We ran rev-vdW-DF2 on CH3NH2 on the (110) surface of tungsten and found that its shortest N–W bond length between adsorbate and surface is 2.29 Å, its C–H bond length in the adsorbate is 1.10 Å, its C–N bond length in the adsorbate is 1.48 Å and its N–H bond length in the adsorbate is 1.03 Å.